Calculated properties

| Crystal | Space group | Case | Theory | H–Y nearest-neighbour bond length for charge -1 [Å] | H displacement from the ideal lattice site, charge state -1 [Å] |
|---|---|---|---|---|---|
| rhombohedral YOF | R-3m | substitutional H impurity at the O site | HSE06 hybrid DFT | 2.25 | 1.88 |